crystal; symmetry; functional; result
Ba6As2ON; P21/c; r²SCAN+rVV10; "per-atom electron population of the occupied O(2p) states 5.3; band center ε_2p − E_F of occupied O states -4.32 eV; per-atom electron population of the occupied N(2p) states 4.8; band center ε_2p − E_F of occupied N states -2.27 eV"
C12H14CdCl4N2; P21/c; r²SCAN+rVV10; "per-atom electron population of the occupied C(2p) states 2.8; occupied C 2p band center relative to the valence band maximum -4.50 eV; per-atom electron population of the occupied Cl(3p) states 5.7; occupied Cl 3p band center relative to the valence band maximum -1.33 eV"
Zr2TiNiPd3As4; Pm; r2SCAN; "per-atom electron population of the occupied Zr(4d) states 3.1; band center ε_4d − E_F of occupied Zr states -3.00 eV; per-atom electron population of the occupied Ti(3d) states 2.9; band center ε_3d − E_F of occupied Ti states -2.25 eV; per-atom electron population of the occupied Ni(3d) states 8.9; band center ε_3d − E_F of occupied Ni states -2.11 eV"
Bi4(BO3)4(O2); P-1; r2SCAN; "per-atom electron population of the occupied O(2p) states 4.8; occupied O 2p band center relative to the valence band maximum -3.18 eV"
Ag7Zn2Sn2; Cm; r2SCAN; "per-atom electron population of the occupied Sn(5p) states 3.4; band center ε_5p − E_F of occupied Sn states -3.25 eV"
Y6Fe2Ga; Immm; r2SCAN; "per-atom electron population of the occupied Y(4d) states 2.1; band center ε_4d − E_F of occupied Y states -1.35 eV; per-atom electron population of the occupied Fe(3d) states 6.8; band center ε_3d − E_F of occupied Fe states -2.18 eV; per-atom electron population of the occupied Ga(4s) states 1.2; band center ε_4s − E_F of occupied Ga states -6.10 eV"
AgBi(CO3)2; C2/c; r2SCAN; "per-atom electron population of the occupied Ag(4d) states 9.9; occupied Ag 4d band center relative to the valence band maximum -1.54 eV; per-atom electron population of the occupied Bi(6s) states 1.9; occupied Bi 6s band center relative to the valence band maximum -8.90 eV; per-atom electron population of the occupied Bi(6p) states 1.2; occupied Bi 6p band center relative to the valence band maximum -5.49 eV"
NiPdAuZn; F-43m; r2SCAN; "per-atom electron population of the occupied Ni(3d) states 9.0; band center ε_3d − E_F of occupied Ni states -1.09 eV; per-atom electron population of the occupied Pd(4d) states 9.5; band center ε_4d − E_F of occupied Pd states -3.00 eV; per-atom electron population of the occupied Au(5d) states 9.7; band center ε_5d − E_F of occupied Au states -5.01 eV"